| Compound | Symmetry | System | Method | Remark | Result |
|---|---|---|---|---|---|
| c-elemental silicon | - | Pt_Si–As_Si center, net magnetization 0 μB (q = +1), 1 μB (q = 0) | HISS | such barriers missed their lab check, and real ones can be far lower | E_b (Marcus), electron capture, q = +1 0.54 eV; Marcus hole-capture barrier, q = 0 0.60 eV |
| monoclinic hafnium dioxide | P2_1/c | V_O–Ba_Hf center, charge -3, spin 1/2, on the O site with 3 Hf at a mean 2.08 Å, about C1 symmetry, nucleus: Hf with 7 O at 2.11 to 2.24 Å, 3.23 Å from the atom with the most spin | HSE06 hybrid DFT | - | Voronoi spin population of the atom 0.118 electrons; spin-up minus spin-down s occupation in the atom's PAW sphere 0.001 electrons; N_p↑ − N_p↓ in the atom's PAW sphere 0.002 electrons; d-orbital spin population in the atom's PAW sphere 0.096 electrons |
| α-cristobalite SiO2(101) with a single-silanol density of 4.9 nm⁻² | - | band of the O-H stretch of hydrogen-bonded OH bonded to Si (one mode per cell) at the reacting site before the step O-MoOCl3* + NH3 → O-MoOCl2(NH2)* + HCl (earlier: MoOCl4 binds at O-H and loses Cl as HCl), A_cell = 1.6 nm² | DFT (PBEsol) | - | average length of the stretching bonds 0.985 Å |
| w-aluminium nitride | - | N_i–Hf_Al center, charge +1, spin 1/2, about C1 symmetry, nucleus: N with 1 N at 1.34 Å, 2 Al at 1.86 to 1.93 Å and 1 Hf at 2.14 Å, part of the defect, 1.34 Å from the atom with the most spin | r²SCAN on HSE06 geometries | - | ¹⁴N nuclear quadrupole coupling constant -3.24 MHz; Voronoi spin population of the atom 0.267 electrons |
| PtClI(CO)2 + HI → PtI2(CO)2 + HCl (gas-phase protonolysis) | - | - | ωB97X-D3(BJ) | - | length of the first reactant's platinum–chlorine bond undergoing reaction 2.29 Å; Pt–Cl Mayer bond order in the first reactant (reacting bond) 0.79; Hirshfeld partial charge on the Pt atom of the first reactant 0.28 e; r(H-I) for the reacting bond of reactant 2 1.61 Å; H–I Mayer bond order in the second reactant (reacting bond) 0.99 |
| gallium(III) antimonide (GaSb) | F-43m | under (110)[1-10] shear, all other stress components relaxed | HSE06 on r²SCAN geometries | the same calculation in r2SCAN missed its lab check; a rough estimate, from a coarse k-mesh | theoretical shear strength estimated at the r2SCAN peak-stress strain 4.99 GPa |
| underdense amorphous InGaZnO4 of density 5.53 g/cm³ | - | Zn atom (neighbours O at 1.93, 2.02, 2.02 and 2.27 Å; H at 1.88 Å; nearest metal Zn at 2.96 Å; 1.88 Å from the defect) at an O vacancy with one H 2.3 Å away (charge 0; as H on metal; the missing O was bonded to 1 Ga and 2 Zn; the metals nearest to the vacant site are Ga at 1.6 Å, Zn at 2.0 Å, Zn at 2.7 Å, Ga at 3.0 Å and Ga at 3.7 Å) | LAK on r²SCAN geometries | a learned potential made the glass; the structure isn't a minimum in HSE06; it may ionize in a larger cell; this form is never the stable one in HSE06 | s-like net spin within the atom's PAW radius 0.004 electrons; n_p↑ − n_p↓ within the atomic PAW sphere 0.009 electrons; d-projected spin population within the atomic PAW sphere 0.012 electrons |
| bimolecular gas-phase exchange GeH4 + Al(C2H5)3 → GeH3CH2CH3 + AlH(C2H5)2 | - | - | ωB97M-V//ωB97X-D3(BJ) | not checked against measurements | ΔH_rxn at 298 K 9.1 kJ/mol; Gibbs free energy change for the reaction at 100 °C and 1 bar -2.9 kJ/mol; Gibbs free energy change for the reaction at 200 °C and 1 bar -6.8 kJ/mol; Gibbs free energy change for the reaction at 300 °C and 1 bar -10.9 kJ/mol; Gibbs free energy change for the reaction at 400 °C and 1 bar -15.0 kJ/mol |
| the aqueous cleavage of the Si-N bond of Si(NH2)2(OH)-NHSiH3 (a cluster model of silicon nitride) by HF2⁻ | - | 4 further explicit waters, etchant at 1 mol/L, associative path | PBE0-D3(BJ)/SMD//B3LYP-D4 | this method missed its lab check; the change with temperature is unreliable; probably overstates the barrier, as another protonated group would leave first; ωB97M-V's Si-N barriers are far below those from measured etch rates | log10 of the pseudo-first-order Eyring rate constant per bond in s⁻¹ at 80 °C and 1 mol/L etchant 3.2 |
| (0001) facet of LaF3 | - | ligand transfer F* + Ga(NMe2)3 → NMe2* + GaF(NMe2)2, which hands NMe2 to a top La atom (originally bonded to 9 F), A = 1.33 nm² per surface cell | transition-state theory on rev-vdW-DF2//r²SCAN+rVV10 | r2SCAN+rVV10 missed its lab check on barriers; a higher saddle may lie on the way; a lower path may exist; the products lie above the transition state | log10(k/s⁻¹) from the adsorbed state at 150 °C -5.2; log10(k/s⁻¹) from the adsorbed state at 250 °C -1.7; log10(k/s⁻¹) from the adsorbed state at 350 °C 0.7 |
| GaAlAs2 (P-4m2) with S on 1.56% of the As sites (3.4×10²⁰ cm⁻³) | - | ordered alloy, periodic array of neutral dopants, at the undoped r2SCAN lattice, no spin-orbit coupling | LAK on r²SCAN geometries | not checked against measurements | Fermi velocity relative to that of the undoped band, corrected for supercell zone folding 0.99; spectral weight of the unfolded band at the Fermi surface 80 %; S contribution to the band at the Fermi level 4.1 %; projected weight of the undoped band on the atom to be replaced, at the Fermi surface 0.6 % |
| fcc Ir Σ9 (221)[1-10] symmetrical tilt grain boundary containing Mo | - | substitutional at Ir site, 4.51 solute atoms/nm² | r2SCAN meta-GGA | - | shortest Mo-Ir contact 2.65 Å; min. Mo-Mo interatomic distance, d_min 2.72 Å; Bader charge on the molybdenum solute 1.10 e; normal expansion relative to the clean grain boundary 0.01 Å |
| interstitial O2 molecule in 3:1:1 amorphous In-Ga-Zn oxide (ratio In:Ga:Zn) | - | - | HISS | a learned potential made the glass; not checked against measurements, and a related check on crystals missed | site-to-site spread (1σ) in the -1/-2 transition level for sites next to voids 0.32 eV |
| zinc-blende InP | F-43m | Se on P's site next to a vacancy of In, charge -1, spin 1/2, about Cs symmetry, nucleus: Se with 3 In at 2.64 to 2.66 Å, part of the defect, 4.17 Å from the atom with the most spin | PBEsol on HSE06 geometries | - | Voronoi spin population of the atom 0.005 electrons |
| SiH4* → SiH3* + H* on Mo(321) precovered with 10.8 F/nm² | - | lateral cell area: 1.11 nm² | optB88-vdW//rev-vdW-DF2 | the same calculation in rev-vdW-DF2 missed its lab check on clean surfaces' barriers; the layer rearranges into a higher form than its reference, and a lower one may exist; the saddle has no imaginary mode on a rigid slab | reverse reaction barrier with respect to separately adsorbed products 0.45 eV |
| 3C-carborundum | - | point defect Cr_Si, net magnetization 1 μB (q = +1), 2 μB (q = 0) | HISS | such values missed their lab check | emission FWHM at 0 K for electron capture in charge state +1 0.44 eV |